Computed values

H_i defect in amorphous In-Si oxide, cation ratio In:Si = 14:1 (q = -1, H–In = 1.78 and 2.27 Å, nearest O at 2.45 Å from H) was studied in DFT-r2SCAN (remark: a learned potential made the glass; this method's wavenumbers just missed their lab check), where its largest harmonic wavenumber of the hydrogen vibrations equals 1605 cm⁻¹ and its Bader atomic charge of H equals -0.41 e.
H_O (one H on an O site) in amorphous In-Ga-Mg oxide with In:Ga:Mg = 1:1:1 (+1 charge state, H–In bond length 1.76 Å, shortest H···O distance 2.79 Å) was studied in DFT-r2SCAN (remark: a learned potential made the glass; this method's wavenumbers just missed their lab check), where its largest harmonic wavenumber of the hydrogen vibrations equals 1624 cm⁻¹ and its Bader atomic charge of H equals -0.42 e.
Within DFT-r2SCAN, a V_O filled by one H in amorphous In-W-O, In:W = 5:1 (charge state -1, H–In bond lengths 1.80, 2.15 and 2.41 Å, nearest H–O distance 2.56 Å) (remark: a learned potential made the glass; this method's wavenumbers just missed their lab check) is found to have a largest harmonic wavenumber of the hydrogen vibrations of 1538 cm⁻¹ and a Bader atomic charge of H of -0.47 e.